Calculated properties

Within HISS, substitutional Bi neighboring substitutional Te in c-silicon (spin state with total moment 0 μB for defect charge +1 and 1 μB for defect charge 0) (remark: it has rearranged away from the named sites; depends on the cell's size; such values missed their lab check) is found to have a vertical photoionization energy for electron emission from charge state 0 of 0.11 eV, a vertical transition energy for radiative hole capture, initial charge state 0 of 1.31 eV and a vertical hole photoionization energy of the defect in charge state +1 of 1.37 eV.
Si on the Al site neighboring interstitial H in alpha-alumina (spin state with total moment 0 μB for defect charge 0 and 1 μB for defect charge -1) was studied in DFT-HSE06 (remark: such energies were too low in their lab check), where its vertical photoionization energy for electron emission from charge state -1 equals 3.43 eV and its vertical transition energy for radiative hole capture, initial charge state -1 equals 4.68 eV.
Within DFT-r2SCAN, a vacancy on the O sublattice neighboring interstitial H in low quartz (silica) (spin state with total moment 0 μB for defect charge +1 and 1 μB for defect charge 0) (remark: one charge is never the lowest (negative U); such energies were too low in their lab check) is found to have a vertical photoionization energy for electron emission from charge state 0 of 5.12 eV and a vertical transition energy for radiative hole capture, initial charge state 0 of 1.49 eV.
Within HISS, C on Si's site next to P on Si's site in 4H-SiC (space group P63mc) (on the quasi-cubic site of Si and the quasi-cubic site of Si, net spin 0 μB at charge +1 and 1 μB at charge 0) (remark: one charge is never the lowest (negative U); such values missed their lab check) is found to have a vertical photoionization energy for electron emission from charge state 0 of 1.80 eV and a vertical transition energy for radiative hole capture, initial charge state 0 of 1.89 eV.
Within HISS, a native O interstitial in monoclinic zirconia (space group P2_1/c, #14) (spin state with total moment 1 μB for defect charge +1 and 0 μB for defect charge 0) (remark: one charge is never the lowest (negative U); the host also self-traps holes; such values missed their lab check) is found to have a vertical hole photoionization energy of the defect in charge state +1 of 3.30 eV.
Ti on the Hf site neighboring interstitial H in monoclinic hafnium oxide (total spin moment of 1 μB in the 0 charge state and 0 μB in the -1 charge state, with a metastable structure in the 0 charge state) was studied in DFT-r2SCAN (remark: one charge is never the lowest (negative U); such energies were too low in their lab check), where its vertical photoionization energy for electron emission from charge state -1 equals 4.02 eV.
Within HISS, N on the O site neighboring interstitial H in bixbyite indium oxide (total spin moment of 1 μB in the +3 charge state and 0 μB in the +2 charge state, with a metastable structure in the +3 charge state) (remark: it has rearranged away from the named sites; one charge is never the lowest (negative U); the pair isn't bound at some charges; the host also self-traps holes; such values missed their lab check) is found to have a vertical hole photoionization energy of the defect in charge state +3 of 2.61 eV.
Within DFT-HSE06, N on the O site neighboring a vacancy on the Ga sublattice in β-gallium oxide (space group C2/m, #12) (Ga site: 4-fold O coordination, mean distance 1.84 Å, O site: 3-fold Ga coordination, mean distance 1.87 Å, net moment 0 μB (q = -2) and 1 μB (q = -3)) (remark: one charge is never the lowest (negative U); a lower electronic state was found; the pair isn't bound at some charges; such energies were too low in their lab check) is found to have a vertical photoionization energy for electron emission from charge state -3 of 3.42 eV.
Vanadium on the La site in A-type lanthanum oxide (spin state with total moment 1 μB for defect charge +3 and 0 μB for defect charge +2) was studied in HISS (remark: the host also self-traps holes; such values missed their lab check), where its vertical hole photoionization energy of the defect in charge state +3 equals 2.30 eV.
Within HISS, F on O's site next to interstitial H in HfZrO4 (space group Pc) (on the O site with 1 Hf + 2 Zr neighbours at a mean 2.11 Å, net spin 0 μB at charge +2 and 1 μB at charge +1) (remark: one charge is never the lowest (negative U); the pair isn't bound at some charges; such values missed their lab check) is found to have a vertical photoionization energy for electron emission from charge state +1 of 1.77 eV.
Within HISS, Ru on Ti's site in rutile TiO2 (space group P42/mnm) (net spin 1 μB at charge +3 and 2 μB at charge +2) (remark: depends on the cell's size; the host also self-traps holes; such values missed their lab check) is found to have a vertical hole photoionization energy of the defect in charge state +3 of 1.37 eV.
F on the O site in wurtzite beryllium oxide (space group P6_3mc, #186) (spin state with total moment 0 μB for defect charge +1 and 1 μB for defect charge 0) was studied in DFT-r2SCAN (remark: one charge is never the lowest (negative U); such energies were too low in their lab check), where its vertical photoionization energy for electron emission from charge state 0 equals 3.86 eV and its vertical transition energy for radiative hole capture, initial charge state 0 equals 4.70 eV.